Calculated properties

## orthorhombic MnNiF₄ (Cmmm), neutral Mn vacancy, 24 atoms/cell
PBEsol results
remark: not the ground state
mean outward shift of the defect site's first shell of neighbours: 0.132 Å
largest shift of a host atom: 0.233 Å

## VW2N3 (Amm2), neutral W vacancy (site 1 of 2), 30-atom cell
r2SCAN results
mean outward shift of the defect site's first shell of neighbours: 0.069 Å
largest shift of a host atom: 0.091 Å

## monoclinic Hf₄SSe₆Te (Pm), neutral Se vacancy (site 1 of 6), 24 atoms/cell
PBE+D3(BJ) results
mean outward shift of the defect site's first shell of neighbours: 0.064 Å
largest shift of a host atom: 0.090 Å

## rhombohedral TaMnB₄ (R3m), neutral B vacancy (site 2 of 4), biaxial ε_∥ = +1% on (0001), 24 atoms/cell
PBEsol results
mean outward shift of the defect site's first shell of neighbours: 0.181 Å
largest shift of a host atom: 0.195 Å